Calculated properties

compound & case & method & remark & number of contacts from film Al to electrode Ru, normalized by interface area [per nm²] & shortest contact distance between film Al and electrode Ru atoms [Å] & average length of interfacial contacts between Al atoms of the film and Ru atoms of the electrode [Å] \\
\hline
short-circuited Ru(0001)/wurtzite Al$_{0.86}$B$_{0.14}$N(0001)/Ru(0001) capacitor & 8 cation planes thick, ordered alloy with zigzag chains of the rarer cation, hcp Ru strained to fit the film, single domain, at the interface that the polarization points toward & r²SCAN+rVV10 & not checked against measurements; an interface reacted & 32.3 & 2.62 & 2.92 \\